Compound & Case & Functional & Remark & Isotropic Si-29 hyperfine coupling of the atom with the most spin (charge state 0) [MHz] \\
\hline
interstitial H near the interface of SiO2 on Si(001) under 1.5% biaxial tension & 8.2 Å into the Si from interface 1, bonded to 2 Si at charge +1, bonded to 1 Si at charge -1 & hybrid DFT (HSE06) & one site in one model; this method missed its lab check & -130.8 \\